1. CH3C(C)C(C)CHCHCC on Ru(0001): optB88-vdW//rev-vdW-DF2 (remark: the same calculation in rev-vdW-DF2 missed its lab check) formation energy (against CH4(g) and H2(g)) 8.91 eV
2. atomic O adsorbed on Mo(110) precovered with 6.8 O per nm², 1.75 nm² cell: RPBE//rev-vdW-DF2 (remark: the same calculation in rev-vdW-DF2 missed its lab check on clean surfaces) formation energy (against H2O(g) and H2(g)) -0.97 eV
3. RhI on Rh(111): RPBE//rev-vdW-DF2 (remark: the same calculation in rev-vdW-DF2 missed its lab check) formation energy (against Rh(s), HI(g) and H2(g)) -0.29 eV
4. N_O defect in amorphous InGaZnO4, O site originally coordinated by two Ga (1.84, 1.88 Å) and one Zn (2.03 Å), Fermi level at the CBM, referenced to ½N2 and ½O2: HISS (remark: a learned potential made the glass; not checked against measurements, and a related check on crystals missed; one site in one model) formation energy (charge +1) 6.36 eV, formation energy (charge -1) 3.74 eV